Relaxed structures from a DFT study of S on Re's site at the I2 stacking fault on (0001) in Re (P63/mmc)

They can include metastable forms and reference structures, such as a clean host or a free molecule. Learned potentials proposed many of the starting structures, and made any amorphous part.

A guest at one site (Re143S), relaxed in r2SCAN:
144
Lattice="8.2762 -4.7783 0 0 9.5565 0 -1.3794 -0.7964 26.7764" pbc="T T T"
Re 4.114 -2.375 0
Re 4.132 2.385 0.002
Re 0.001 4.75 0
S 0.297 0.171 0.296
Re 2.759 -1.586 2.208
Re 5.52 -1.59 2.226
Re 4.167 0.808 2.229
Re 6.905 0.786 2.232
Re 0.006 3.182 2.208
Re 2.783 3.205 2.229
Re 5.542 3.2 2.169
Re 1.383 5.575 2.226
Re 4.134 5.587 2.232
Re 6.895 -3.974 2.259
Re 1.443 0.833 2.322
Re 0.007 7.958 2.259
Re 4.137 -2.376 4.447
Re 6.901 -2.39 4.428
Re 2.785 0.008 4.448
Re 1.4 2.407 4.448
Re 4.168 2.406 4.445
Re 6.915 2.395 4.419
Re 0.011 4.77 4.447
Re 5.532 4.79 4.419
Re 1.38 7.171 4.428
Re 0.018 0.01 4.478
Re 5.534 0.003 4.453
Re 2.77 4.791 4.453
Re 6.903 -3.976 6.685
Re 2.768 -1.592 6.704
Re 5.529 -1.585 6.689
Re 1.388 0.801 6.685
Re 4.147 0.8 6.694
Re 6.905 0.807 6.685
Re 0.005 3.192 6.704
Re 2.766 3.191 6.694
Re 5.525 3.19 6.7
Re 1.392 5.58 6.689
Re 4.151 5.576 6.685
Re 0.009 7.966 6.685
Re 4.147 -2.386 8.898
Re 6.906 -2.386 8.902
Re 0.008 0.004 8.887
Re 2.769 0.005 8.903
Re 5.527 0.002 8.903
Re 1.389 2.395 8.903
Re 4.147 2.394 8.897
Re 6.904 2.394 8.904
Re 0.007 4.784 8.898
Re 2.766 4.785 8.903
Re 5.526 4.782 8.904
Re 1.387 7.173 8.902
Re 6.901 -3.98 11.161
Re 2.763 -1.589 11.152
Re 5.521 -1.593 11.159
Re 1.381 0.797 11.163
Re 4.143 0.797 11.158
Re 6.9 0.8 11.161
Re 0.005 3.187 11.152
Re 2.762 3.189 11.158
Re 5.518 3.186 11.154
Re 1.381 5.577 11.159
Re 4.143 5.575 11.161
Re 0.004 7.966 11.161
Re 5.521 -3.188 13.384
Re 1.381 -0.795 13.383
Re 4.139 -0.797 13.379
Re 6.898 -0.797 13.363
Re 0.002 1.593 13.383
Re 2.76 1.593 13.363
Re 5.519 1.593 13.384
Re 1.38 3.982 13.379
Re 4.14 3.983 13.384
Re 6.896 3.981 13.355
Re 0 6.374 13.384
Re 2.759 6.372 13.363
Re 4.132 -2.394 15.627
Re 6.893 -2.388 15.63
Re -0.007 -0.004 15.625
Re 2.756 0 15.626
Re 5.517 -0.004 15.626
Re 1.378 2.386 15.626
Re 4.129 2.384 15.631
Re 6.893 2.391 15.625
Re -0.006 4.775 15.627
Re 2.755 4.779 15.626
Re 5.518 4.773 15.625
Re 1.379 7.163 15.63
Re 5.516 -3.186 17.831
Re 1.377 -0.798 17.828
Re 4.135 -0.799 17.84
Re -0.003 1.591 17.828
Re 5.514 1.591 17.828
Re 1.376 3.98 17.84
Re 4.135 3.979 17.828
Re -0.001 6.37 17.831
Re 6.893 -0.798 17.871
Re 2.756 1.591 17.869
Re 6.895 3.98 17.887
Re 2.756 6.368 17.871
Re 4.138 -2.392 20.08
Re 6.888 -2.399 20.079
Re 0.001 0 20.083
Re 2.748 -0.012 20.081
Re 5.505 0 20.081
Re 1.363 2.385 20.081
Re 4.132 2.385 20.079
Re 6.887 2.374 20.08
Re -0.002 4.779 20.08
Re 2.753 4.767 20.081
Re 5.5 4.777 20.08
Re 1.367 7.165 20.079
Re 6.889 3.977 22.204
Re 5.505 -3.195 22.344
Re 1.369 -0.795 22.349
Re 4.129 -0.802 22.315
Re 6.89 -0.814 22.286
Re -0.003 1.583 22.349
Re 2.761 1.594 22.284
Re 5.516 1.589 22.345
Re 1.37 3.976 22.315
Re 4.134 3.982 22.345
Re -0.014 6.365 22.344
Re 2.74 6.374 22.286
Re 4.121 -2.395 24.541
Re -0.031 -0.018 24.51
Re 2.758 -0.001 24.543
Re 5.507 -0.027 24.528
Re 1.378 2.388 24.543
Re 6.875 2.398 24.513
Re -0.014 4.766 24.541
Re 2.73 4.783 24.528
Re 5.515 4.754 24.513
Re 6.886 -2.403 24.563
Re 4.127 2.382 24.571
Re 1.362 7.165 24.563
Re 5.512 1.531 26.742
Re 4.082 4.008 26.742
Re 5.484 -3.207 26.756
Re 1.424 -0.78 26.761
Re 4.152 -0.804 26.765
Re 0.036 1.623 26.761
Re 1.38 3.997 26.765
Re -0.035 6.352 26.756

A guest at one site (Re143S), relaxed in r2SCAN:
144
Lattice="8.2762 -4.7783 0 0 9.5565 0 -1.3794 -0.7964 26.7764" pbc="T T T"
Re 6.896 -2.395 0.011
Re 1.374 7.17 0.011
Re 4.114 2.375 0.05
S 1.072 0.619 1.941
Re 6.85 -3.998 2.234
Re 2.793 -1.572 2.239
Re 5.543 -1.608 2.222
Re 6.896 0.78 2.23
Re 0.035 3.205 2.239
Re 5.524 3.189 2.22
Re 1.378 5.605 2.222
Re 4.123 5.583 2.23
Re -0.037 7.932 2.234
Re 4.196 0.77 2.251
Re 2.765 3.249 2.251
Re 6.914 -2.388 4.436
Re 4.145 2.394 4.424
Re 1.389 7.182 4.436
Re 4.155 -2.384 4.455
Re 0.031 0.018 4.486
Re 2.761 0.023 4.484
Re 5.546 -0.005 4.469
Re 1.4 2.38 4.484
Re 6.896 2.39 4.454
Re 0.012 4.791 4.455
Re 2.768 4.806 4.469
Re 5.517 4.777 4.454
Re 6.906 -3.985 6.65
Re 2.773 -1.583 6.654
Re 5.537 -1.596 6.706
Re 4.143 0.795 6.655
Re 6.907 0.803 6.685
Re 0.016 3.194 6.654
Re 2.76 3.191 6.655
Re 5.514 3.184 6.709
Re 1.386 5.594 6.706
Re 4.148 5.581 6.685
Re 0.002 7.974 6.65
Re 1.387 0.801 6.788
Re 4.139 -2.386 8.911
Re 6.908 -2.386 8.908
Re 0.001 0.001 8.909
Re 2.775 0 8.911
Re 5.523 0.01 8.907
Re 1.388 2.404 8.911
Re 4.145 2.394 8.912
Re 6.911 2.393 8.907
Re 0.003 4.778 8.911
Re 2.769 4.779 8.907
Re 5.528 4.789 8.907
Re 1.388 7.176 8.908
Re 5.52 -1.589 11.135
Re 1.382 0.798 11.125
Re 5.521 3.188 11.136
Re 1.384 5.576 11.135
Re 6.898 -3.981 11.17
Re 2.763 -1.592 11.169
Re 4.142 0.799 11.17
Re 6.9 0.798 11.16
Re 0.003 3.19 11.169
Re 2.763 3.188 11.17
Re 4.141 5.577 11.16
Re 0.001 7.965 11.17
Re 5.518 -3.182 13.373
Re 1.38 -0.792 13.377
Re 4.142 -0.796 13.379
Re 6.896 -0.798 13.378
Re 0.003 1.592 13.377
Re 2.759 1.593 13.378
Re 5.52 1.596 13.375
Re 1.381 3.986 13.379
Re 4.142 3.983 13.375
Re 6.894 3.98 13.382
Re 0.003 6.37 13.373
Re 2.757 6.372 13.378
Re 4.135 -2.392 15.629
Re 6.895 -2.392 15.632
Re -0.004 -0.002 15.627
Re 2.756 -0.003 15.635
Re 5.514 0 15.631
Re 1.375 2.389 15.635
Re 4.133 2.387 15.627
Re 6.894 2.387 15.635
Re -0.005 4.778 15.629
Re 2.757 4.776 15.631
Re 5.514 4.778 15.635
Re 1.375 7.168 15.632
Re 1.376 -0.795 17.841
Re 4.137 -0.799 17.843
Re 6.895 -0.798 17.842
Re -0.001 1.589 17.841
Re 2.757 1.592 17.846
Re 5.514 1.591 17.844
Re 1.376 3.983 17.843
Re 4.134 3.981 17.844
Re 6.894 3.98 17.837
Re 2.756 6.371 17.842
Re 5.515 -3.185 17.851
Re -0.001 6.369 17.851
Re 4.128 -2.393 20.094
Re 6.89 -2.395 20.084
Re -0.009 -0.005 20.108
Re 2.751 -0.004 20.082
Re 5.51 -0.006 20.087
Re 1.372 2.384 20.082
Re 4.128 2.383 20.095
Re 6.888 2.384 20.084
Re -0.009 4.771 20.094
Re 2.75 4.776 20.087
Re 5.508 4.773 20.084
Re 1.37 7.165 20.084
Re 5.511 -3.186 22.295
Re 1.375 -0.801 22.312
Re 4.126 -0.797 22.312
Re 6.885 -0.802 22.31
Re -0.007 1.592 22.312
Re 2.751 1.589 22.301
Re 5.511 1.588 22.304
Re 1.373 3.972 22.312
Re 4.13 3.979 22.304
Re 6.888 3.977 22.313
Re -0.004 6.366 22.295
Re 2.747 6.364 22.31
Re 4.138 -2.403 24.548
Re -0.019 -0.011 24.515
Re 5.506 -0.014 24.545
Re -0.012 4.785 24.548
Re 2.741 4.776 24.545
Re 6.895 -2.394 24.571
Re 2.742 -0.013 24.581
Re 1.359 2.382 24.581
Re 4.107 2.371 24.55
Re 6.875 2.371 24.552
Re 5.491 4.769 24.552
Re 1.373 7.169 24.571
Re 1.38 -0.803 26.743
Re -0.006 1.597 26.743
Re 6.835 3.947 26.677
Re 4.144 -0.809 26.764
Re 6.893 -0.796 26.77
Re 5.493 1.574 26.766
Re 1.371 3.993 26.764
Re 4.11 3.971 26.766
Re 2.757 6.368 26.77

A guest at one site (Re143S), relaxed in r2SCAN:
144
Lattice="8.2762 -4.7783 0 0 9.5565 0 -1.3794 -0.7964 26.7764" pbc="T T T"
Re 5.519 0.005 0.002
Re 1.384 2.398 0.007
Re 5.527 4.784 0.001
Re 5.531 -1.603 2.223
Re 1.379 0.794 2.186
Re 6.899 0.798 2.235
Re 5.503 3.175 2.223
Re 1.38 5.587 2.225
Re 4.136 5.576 2.235
Re 6.899 -3.986 2.268
Re 2.77 -1.585 2.261
Re 4.136 0.792 2.268
Re 0.008 3.188 2.268
Re 2.75 3.188 2.268
Re -0.011 7.971 2.262
Re 0.003 -0.005 4.435
Re 2.76 -0.005 4.432
Re 5.534 -0.013 4.441
Re 1.384 2.42 4.426
Re 5.507 4.765 4.44
Re 4.155 -2.389 4.454
Re 6.915 -2.398 4.496
Re 4.128 2.38 4.496
Re 6.887 2.389 4.454
Re -0.003 4.796 4.451
Re 2.768 4.797 4.453
Re 1.383 7.158 4.45
S 1.384 0.295 6.605
Re 6.844 -3.994 6.692
Re 2.802 -1.643 6.691
Re 5.523 -1.601 6.7
Re 4.193 0.784 6.692
Re 6.882 0.773 6.693
Re 0.023 3.238 6.693
Re 2.738 3.238 6.693
Re 5.515 3.178 6.7
Re 1.38 5.605 6.7
Re 4.155 5.551 6.693
Re -0.04 7.912 6.691
Re 4.149 -2.386 8.905
Re 6.917 -2.393 8.883
Re 0.014 0.012 8.913
Re 2.754 0.012 8.918
Re 5.53 -0.005 8.919
Re 1.385 2.415 8.929
Re 4.129 2.385 8.883
Re 6.895 2.391 8.907
Re 0.003 4.794 8.912
Re 2.767 4.796 8.914
Re 5.515 4.773 8.919
Re 1.384 7.168 8.913
Re 6.909 -3.987 11.123
Re 2.77 -1.571 11.128
Re 4.131 0.791 11.125
Re 0.015 3.192 11.127
Re 2.749 3.19 11.128
Re -0.007 7.985 11.126
Re 5.538 -1.601 11.162
Re 1.383 0.797 11.209
Re 6.9 0.802 11.159
Re 5.503 3.176 11.162
Re 1.382 5.604 11.158
Re 4.141 5.58 11.159
Re 5.521 -3.184 13.384
Re 1.381 -0.796 13.372
Re 4.145 -0.791 13.369
Re 6.903 -0.789 13.381
Re -0.004 1.6 13.375
Re 2.77 1.601 13.381
Re 5.52 1.595 13.383
Re 1.382 3.988 13.374
Re 4.139 3.988 13.38
Re 6.897 3.988 13.37
Re 0.001 6.378 13.381
Re 2.764 6.378 13.381
Re 4.14 -2.386 15.628
Re 6.896 -2.384 15.626
Re 0.003 0.003 15.625
Re 2.759 0.004 15.617
Re 5.517 0.001 15.622
Re 1.381 2.39 15.617
Re 4.143 2.395 15.634
Re 6.899 2.393 15.621
Re 0.002 4.781 15.627
Re 2.758 4.781 15.621
Re 5.519 4.78 15.621
Re 1.381 7.167 15.628
Re 5.523 -3.182 17.842
Re 1.385 -0.792 17.844
Re 4.143 -0.791 17.849
Re 6.902 -0.793 17.845
Re 0.005 1.598 17.847
Re 2.763 1.596 17.844
Re 5.525 1.596 17.843
Re 1.386 3.984 17.845
Re 4.143 3.988 17.847
Re 6.901 3.986 17.848
Re 0.005 6.376 17.844
Re 2.763 6.376 17.845
Re 4.142 -2.388 20.073
Re 6.9 -2.388 20.088
Re 0.004 0.002 20.069
Re 2.76 0.002 20.09
Re 5.52 0.001 20.085
Re 1.382 2.391 20.09
Re 4.141 2.391 20.072
Re 6.898 2.391 20.09
Re 0.003 4.782 20.074
Re 2.759 4.781 20.085
Re 5.52 4.78 20.091
Re 1.382 7.171 20.089
Re 5.52 -3.181 22.316
Re 1.383 -0.791 22.307
Re 4.145 -0.795 22.306
Re 6.906 -0.792 22.311
Re 0.006 1.593 22.302
Re 2.768 1.598 22.313
Re 5.521 1.597 22.312
Re 1.383 3.987 22.312
Re 4.143 3.983 22.306
Re 6.905 3.986 22.306
Re 0.006 6.372 22.312
Re 2.767 6.376 22.312
Re 6.899 -2.391 24.54
Re 2.76 0 24.539
Re 5.517 -0.001 24.546
Re 1.379 2.387 24.54
Re 6.898 2.389 24.542
Re 2.759 4.779 24.546
Re 5.517 4.777 24.538
Re 1.379 7.167 24.543
Re 4.14 -2.388 24.567
Re 0 0 24.58
Re 4.138 2.391 24.567
Re 0 4.777 24.567
Re 2.757 -3.185 26.77
Re 5.523 -3.185 26.762
Re -1.376 -0.796 26.774
Re 1.387 -0.795 26.772
Re 6.895 -0.8 26.77
Re 2.762 1.594 26.765
Re 5.528 1.593 26.768
Re 1.39 3.979 26.767
Re 0.004 6.373 26.771

A guest at one site (Re143S), relaxed in r2SCAN:
144
Lattice="8.2762 -4.7783 0 0 9.5565 0 -1.3794 -0.7964 26.7764" pbc="T T T"
Re 4.146 -2.387 0.016
Re 0.007 0.004 0.031
Re 4.145 2.393 0.017
Re 0.006 4.784 0.016
Re 6.896 -3.977 2.236
Re 2.761 -1.593 2.216
Re 5.526 -1.588 2.232
Re 1.389 0.802 2.231
Re 4.144 0.797 2.23
Re 6.898 0.805 2.233
Re 0.001 3.187 2.216
Re 2.762 3.19 2.23
Re 5.525 3.19 2.221
Re 1.388 5.579 2.232
Re 4.146 5.572 2.233
Re 0.004 7.961 2.236
Re 4.134 -2.376 4.445
Re 0.013 0.007 4.41
Re 4.163 2.403 4.447
Re 0.009 4.768 4.445
Re 6.899 -2.387 4.488
Re 2.782 0.003 4.463
Re 5.53 0.003 4.457
Re 1.394 2.408 4.463
Re 6.909 2.393 4.49
Re 2.767 4.788 4.457
Re 5.527 4.787 4.49
Re 1.382 7.168 4.488
Re 6.89 -3.972 6.647
Re 1.446 0.834 6.59
Re 0.006 7.953 6.647
Re 2.76 -1.59 6.718
Re 5.514 -1.595 6.693
Re 4.161 0.808 6.691
Re 6.906 0.787 6.686
Re 0.003 3.184 6.718
Re 2.781 3.199 6.691
Re 5.538 3.197 6.75
Re 1.376 5.572 6.693
Re 4.134 5.587 6.686
S 0.259 0.149 8.552
Re 4.119 -2.376 8.919
Re 6.864 -2.412 8.912
Re 2.791 0.016 8.907
Re 5.532 -0.007 8.913
Re 6.888 2.324 8.917
Re 1.41 2.409 8.907
Re 4.124 2.381 8.921
Re 0.002 4.755 8.919
Re 2.76 4.794 8.913
Re 5.457 4.803 8.917
Re 1.344 7.15 8.912
Re 2.708 -1.568 11.136
Re -0.004 3.129 11.136
Re 5.563 3.211 11.12
Re 6.858 -3.972 11.23
Re 5.492 -1.587 11.16
Re 1.413 0.815 11.247
Re 4.164 0.803 11.157
Re 6.888 0.751 11.173
Re 2.778 3.205 11.157
Re 1.372 5.549 11.16
Re 4.095 5.59 11.173
Re -0.011 7.925 11.23
Re 5.517 -3.192 13.361
Re 1.385 -0.806 13.422
Re 4.132 -0.803 13.371
Re 6.899 -0.803 13.372
Re -0.005 1.602 13.422
Re 2.752 1.589 13.36
Re 5.51 1.598 13.372
Re 1.371 3.98 13.371
Re 4.139 3.972 13.372
Re 6.883 3.974 13.423
Re -0.006 6.374 13.361
Re 2.754 6.376 13.372
Re 4.135 -2.393 15.645
Re 6.888 -2.391 15.637
Re 2.756 0 15.632
Re 5.513 -0.002 15.636
Re 1.378 2.386 15.632
Re 4.13 2.384 15.647
Re 6.893 2.384 15.632
Re -0.004 4.777 15.645
Re 2.755 4.775 15.636
Re 5.511 4.777 15.632
Re 1.374 7.16 15.637
Re -0.005 -0.003 15.65
Re 5.518 -3.188 17.848
Re 1.38 -0.798 17.848
Re 4.14 -0.798 17.845
Re -0.001 1.594 17.848
Re 5.513 1.591 17.843
Re 1.379 3.984 17.845
Re 4.135 3.979 17.843
Re -0.002 6.373 17.848
Re 6.896 -0.795 17.854
Re 2.754 1.59 17.862
Re 6.893 3.98 17.862
Re 2.759 6.369 17.854
Re 4.137 -2.39 20.087
Re 6.895 -2.393 20.089
Re 0 0 20.08
Re 2.756 -0.004 20.092
Re 5.513 -0.001 20.092
Re 1.374 2.388 20.092
Re 4.139 2.389 20.084
Re 6.895 2.385 20.091
Re -0.001 4.777 20.087
Re 2.756 4.774 20.092
Re 5.513 4.778 20.091
Re 1.375 7.167 20.089
Re 5.52 -3.185 22.321
Re 1.381 -0.795 22.325
Re 4.141 -0.796 22.318
Re 6.9 -0.796 22.3
Re 0.003 1.593 22.325
Re 2.76 1.594 22.299
Re 5.519 1.595 22.322
Re 1.382 3.984 22.318
Re 4.141 3.982 22.322
Re 6.899 3.983 22.299
Re 0.002 6.373 22.321
Re 2.761 6.373 22.3
Re 4.135 -2.391 24.549
Re -0.003 -0.002 24.547
Re 2.759 0.002 24.545
Re 5.519 -0.002 24.546
Re 1.382 2.388 24.545
Re 6.897 2.393 24.542
Re -0.003 4.777 24.549
Re 2.758 4.781 24.546
Re 5.521 4.776 24.542
Re 6.897 -2.385 24.552
Re 4.135 2.387 24.554
Re 1.383 7.165 24.552
Re 5.525 -3.183 26.765
Re 1.388 -0.793 26.766
Re 4.147 -0.793 26.77
Re 0.007 1.598 26.766
Re 5.524 1.597 26.763
Re 1.386 3.987 26.77
Re 4.145 3.985 26.763
Re 0.006 6.376 26.765

A guest at one site (Re143S), relaxed in r2SCAN:
144
Lattice="8.2762 -4.7783 0 0 9.5565 0 -1.3794 -0.7964 26.7764" pbc="T T T"
Re 4.137 -2.388 -0.002
Re 6.893 -2.389 0.003
Re 5.517 -0.002 -0.001
Re 4.138 2.389 0
Re 6.894 2.389 -0.002
Re 0.001 4.777 -0.002
Re 2.757 4.779 -0.001
Re 5.516 4.776 -0.002
Re 1.378 7.164 0.003
Re 6.888 -3.986 2.229
Re 2.751 -1.596 2.23
Re 5.508 -1.597 2.239
Re 4.129 0.792 2.227
Re 6.889 0.79 2.225
Re -0.006 3.18 2.23
Re 2.75 3.18 2.227
Re 5.509 3.181 2.243
Re 1.371 5.569 2.239
Re 4.129 5.571 2.225
Re -0.008 7.958 2.229
Re 1.371 0.792 2.253
Re 6.894 -2.391 4.445
Re 4.13 2.384 4.448
Re 1.376 7.165 4.445
Re 4.129 -2.395 4.456
Re -0.008 -0.005 4.458
Re 2.757 -0.004 4.461
Re 5.508 -0.001 4.455
Re 1.375 2.389 4.461
Re 6.89 2.384 4.451
Re -0.009 4.774 4.456
Re 2.753 4.771 4.455
Re 5.509 4.775 4.451
Re 6.871 -3.984 6.689
Re 2.755 -1.598 6.716
Re 5.515 -1.604 6.679
Re 1.363 0.787 6.693
Re 4.128 0.786 6.721
Re 6.886 0.787 6.684
Re -0.006 3.185 6.716
Re 2.745 3.182 6.721
Re 5.495 3.173 6.68
Re 1.369 5.578 6.679
Re 4.124 5.57 6.684
Re -0.015 7.942 6.689
Re -0.07 -0.04 8.812
Re 4.147 -2.388 8.912
Re 6.903 -2.396 8.919
Re 2.765 -0.012 8.88
Re 5.526 -0.019 8.904
Re 1.372 2.401 8.88
Re 4.111 2.373 8.946
Re 6.87 2.372 8.908
Re 0.005 4.785 8.912
Re 2.746 4.795 8.904
Re 5.49 4.763 8.908
Re 1.377 7.176 8.919
S 1.132 0.653 10.749
Re 2.782 -1.623 11.15
Re -0.015 3.221 11.15
Re 6.837 -3.961 11.165
Re 5.534 -1.606 11.17
Re 4.234 0.823 11.163
Re 6.893 0.781 11.158
Re 5.546 3.202 11.175
Re 2.83 3.255 11.163
Re 1.376 5.596 11.17
Re 4.123 5.58 11.158
Re -0.012 7.902 11.165
Re 4.094 -0.762 13.348
Re 1.387 3.926 13.348
Re 5.488 -3.17 13.389
Re 6.868 -0.777 13.395
Re 2.8 1.616 13.446
Re 5.56 1.617 13.403
Re 4.18 4.006 13.403
Re 6.948 4.011 13.371
Re -0.001 6.338 13.389
Re 2.761 6.337 13.395
Re 1.385 -0.837 13.489
Re -0.032 1.618 13.489
Re 4.136 -2.381 15.623
Re 6.903 -2.393 15.608
Re 5.51 -0.003 15.627
Re 4.128 2.383 15.601
Re 6.899 2.392 15.63
Re 0.006 4.773 15.623
Re 2.752 4.773 15.627
Re 5.521 4.779 15.63
Re 1.379 7.174 15.608
Re -0.001 0 15.653
Re 2.759 0.003 15.654
Re 1.382 2.388 15.654
Re 5.518 -3.183 17.861
Re 1.383 -0.799 17.862
Re 4.149 -0.799 17.874
Re 6.9 -0.792 17.857
Re -0.001 1.597 17.862
Re 2.765 1.596 17.865
Re 5.52 1.597 17.858
Re 1.383 3.992 17.874
Re 4.143 3.982 17.858
Re 6.894 3.98 17.876
Re 0.003 6.371 17.861
Re 2.764 6.372 17.857
Re 4.134 -2.39 20.085
Re 6.893 -2.387 20.088
Re -0.001 0 20.089
Re 2.758 0 20.078
Re 5.516 0.002 20.082
Re 1.378 2.388 20.078
Re 4.142 2.392 20.097
Re 6.898 2.387 20.079
Re -0.003 4.775 20.085
Re 2.759 4.776 20.082
Re 5.516 4.78 20.079
Re 1.379 7.163 20.088
Re 5.518 -3.184 22.317
Re 1.383 -0.795 22.323
Re 4.142 -0.795 22.317
Re 6.897 -0.797 22.32
Re 0.003 1.595 22.323
Re 2.76 1.594 22.319
Re 5.521 1.595 22.322
Re 1.383 3.984 22.317
Re 4.142 3.984 22.322
Re 6.897 3.982 22.318
Re 0.002 6.371 22.317
Re 2.758 6.371 22.32
Re 4.134 -2.392 24.541
Re 6.893 -2.392 24.548
Re -0.005 -0.003 24.542
Re 5.512 -0.003 24.55
Re 4.134 2.387 24.538
Re -0.005 4.776 24.541
Re 2.754 4.775 24.55
Re 1.375 7.165 24.548
Re 2.753 -0.002 24.554
Re 1.375 2.386 24.554
Re 6.894 2.386 24.553
Re 5.513 4.777 24.553
Re -1.378 -0.796 26.773
Re 1.376 -0.796 26.771
Re -0.001 1.589 26.771
